Computed values

According to r2SCAN, Mg6Zn3Cd (#8) (remark: doubtful: the cell and its end members may not have kept one structure) has an E_mix (ref. Mg3Zn2 and Mg3Cd2, both Immm) of 6.989 meV/atom.